First-principles data

Compound; Symmetry; Method; Result; experiment
Nb5Sb4; I4/m; DFT (r2SCAN); "density 8.18 g/cm^3; energy relative to the most stable decomposition products -24 meV per atom; cohesive energy per atom 5.07 eV atom⁻¹; total density of states (TDOS) at E_F 0.46 per eV per atom"; density = 8.17 g/cm³
LaCo2Ge2; I4/mmm, #139; DFT (r2SCAN); "density 7.69 g/cm^3; energy relative to the most stable decomposition products -13 meV per atom; cohesive energy per atom 4.75 eV atom⁻¹; total density of states (TDOS) at E_F 0.64 per eV per atom"; -
AgHgAsO4; Cmcm, #63; DFT (r2SCAN); "density 7.51 g/cm^3; energy relative to the most stable decomposition products 33 meV per atom; cohesive energy per atom 3.35 eV atom⁻¹"; -
La4GeSbTe2; P2/m, #10; r2SCAN+rVV10; "density 6.24 g/cm^3; energy relative to the most stable decomposition products 5 meV per atom; cohesive energy per atom 5.22 eV atom⁻¹; total density of states (TDOS) at E_F 0.29 per eV per atom"; -
Ag2SbSe3; Pnma, #62; r2SCAN+rVV10; "density 7.05 g/cm^3; energy relative to the most stable decomposition products 14 meV per atom; cohesive energy per atom 3.05 eV atom⁻¹; total density of states (TDOS) at E_F 0.44 per eV per atom"; -
MnInO3 (indium manganite); P63cm, #185; r2SCAN+U; "density 6.25 g/cm^3; energy relative to the most stable decomposition products 0 meV per atom"; -
CaSc2Te3; P-3m1, #164; r2SCAN+rVV10; "density 5.21 g/cm^3; energy relative to the most stable decomposition products 57 meV per atom; cohesive energy per atom 4.50 eV atom⁻¹; total density of states (TDOS) at E_F 0.44 per eV per atom"; -
NbV3O10; P-4m2, #115; r2SCAN+rVV10; "density 3.76 g/cm^3; energy relative to the most stable decomposition products 91 meV per atom; cohesive energy per atom 6.08 eV atom⁻¹"; -
YMnB; P4/nmm, #129; DFT (r2SCAN); "density 5.11 g/cm^3; energy relative to the most stable decomposition products 50 meV per atom; cohesive energy per atom 4.83 eV atom⁻¹; total density of states (TDOS) at E_F 0.53 per eV per atom"; -
TaRh6In5; P-3m1, #164; DFT (r2SCAN); "density 11.58 g/cm^3; energy relative to the most stable decomposition products 30 meV per atom; cohesive energy per atom 4.89 eV atom⁻¹; total density of states (TDOS) at E_F 0.71 per eV per atom"; -
K3TbF6; P21/c, #14; DFT (r2SCAN); "density 3.48 g/cm^3; energy relative to the most stable decomposition products 31 meV per atom"; -
B2 PdBe; Pm-3m; DFT (r2SCAN); "density 8.62 g/cm^3; energy relative to the most stable decomposition products -42 meV per atom; cohesive energy per atom 4.53 eV atom⁻¹; total density of states (TDOS) at E_F 0.46 per eV per atom"; density = 8.54 g/cm³ (X-ray density)